{"compound": "(001)-oriented tetragonal LaTaO4 surface", "space_group": "I41/a", "system": "11.5 Å film", "method": "DFT (r2SCAN)", "EA [eV]": 2.36}
{"compound": "(010)-oriented monoclinic HgZn3SSe3 surface", "space_group": "Cm", "system": "10.0 Å film", "method": "hybrid DFT (HSE06)", "EA [eV]": 3.96}
{"compound": "cassiterite (SnO2)", "system": "(101) surface plane, 13.3 Å film", "method": "PBEsol+D3(BJ)", "EA [eV]": 6.41, "observed": "SnO2 (P42/mnm): electron affinity 4.8 eV"}
{"compound": "CdCl2-type CdBr2", "system": "ultrathin sheet, 1 layer", "method": "DFT (LDA)", "EA [eV]": 4.31}
{"compound": "HgGa2Se2", "space_group": "C2/m", "system": "(010) surface, 3.7 Å film", "method": "DFT (LDA)", "EA [eV]": 3.88}
{"compound": "(100)-oriented tetragonal CaMgGe surface", "space_group": "P4/nmm", "system": "13.1 Å film", "method": "DFT (LDA)", "EA [eV]": 3.40}
{"compound": "BeAs2", "space_group": "P21/c", "system": "(100) surface, 8.4 Å film", "method": "MS2", "EA [eV]": 3.83}
{"compound": "(010)-oriented orthorhombic MgZn4Se4Te surface", "space_group": "Imm2", "system": "8.2 Å film", "method": "hybrid DFT (HSE06)", "EA [eV]": 3.42}
{"compound": "orthorhombic ordered W0.5Mo0.5S2", "space_group": "Cmm2", "system": "ultrathin sheet, 4 layers", "method": "rVV10", "EA [eV]": 4.43}
{"compound": "(11-20)-oriented trigonal CsRbZn2P2 surface", "space_group": "P-3m1", "system": "8.1 Å film", "method": "DFT-PBEsol", "EA [eV]": 2.02}
{"compound": "(110)-oriented tetragonal Mg3BN3 surface", "space_group": "P4/mmm", "system": "10.9 Å film", "method": "DFT-PBEsol", "EA [eV]": 3.32}
{"compound": "(110)-oriented CaIrO3-type MgSiO3 surface", "system": "7.7 Å film", "method": "DFT-PBEsol", "EA [eV]": 3.21}
{"compound": "monoclinic Sb6S4Se2Te3", "space_group": "Cm", "system": "ultrathin sheet, 1 layer", "method": "r2SCAN+D3(BJ)", "remark": "doubtful", "EA [eV]": 4.30}
{"compound": "(010)-oriented monoclinic ThZrTiO6 surface", "space_group": "Cm", "system": "5.8 Å film", "method": "DFT (r2SCAN)", "EA [eV]": 2.60}
{"compound": "(010)-oriented monoclinic RhBi2 surface", "system": "6.8 Å film", "method": "WC", "EA [eV]": 4.03}
{"compound": "(100)-oriented orthorhombic Ga2BAs2Sb surface", "space_group": "Imm2", "system": "3.9 Å film", "method": "DFT-PBEsol", "EA [eV]": 3.85}
{"compound": "(010)-oriented monoclinic SrAgCrTe3 surface", "space_group": "P21/m", "system": "8.4 Å film", "method": "r2SCAN+rVV10", "EA [eV]": 4.48}
{"compound": "RuZnO4", "space_group": "P2/c", "system": "(001) surface, 7.5 Å film", "method": "optPBE-vdW", "EA [eV]": 6.38}
{"compound": "(010)-oriented monoclinic Ga2Si2O7 surface", "space_group": "P21/c", "system": "9.4 Å film", "method": "hybrid DFT (HSE06)", "EA [eV]": 4.40}
{"compound": "(11-20)-oriented hexagonal MgZrSe2 surface", "space_group": "P63/mmc", "system": "9.3 Å film", "method": "hybrid DFT (HSE06)", "EA [eV]": 3.51}
{"compound": "Ca2SnTe3", "space_group": "P-3m1", "system": "(10-10) surface, 11.6 Å film", "method": "MS1", "EA [eV]": 2.68}
{"compound": "(001)-oriented cubic PdAsS surface", "space_group": "P213", "system": "11.8 Å film", "method": "hybrid DFT (HSE06)", "remark": "doubtful: this k-mesh is coarse for a metal", "EA [eV]": 5.12}
{"compound": "(100)-oriented orthorhombic BaMgY2O5 surface", "space_group": "Immm", "system": "7.5 Å film", "method": "vdW-DF-cx", "EA [eV]": 1.03}
{"compound": "(001)-oriented triclinic Y6NiBr10 surface", "space_group": "P-1", "system": "8.3 Å film", "method": "DFT (r2SCAN)", "EA [eV]": 3.21}